Computed values

Q: What does r2SCAN+rVV10 with HSE06 band edges give for the tetragonal CdSiAs2(110)/tetragonal Pb2ZrTiO6(100) [perovskite (110)] interface?
A: The barrier height for holes going from the film to the substrate is 1.78 eV and the barrier height for electrons going from the substrate to the film is 0.12 eV.

Task: estimate the r2SCAN+rVV10 with HSE06 band edges result for Fm-3m MgO(100) on F-43m BP(100).
Answer: barrier height for holes going from the film to the substrate -3.30 eV and barrier height for electrons going from the substrate to the film 1.45 eV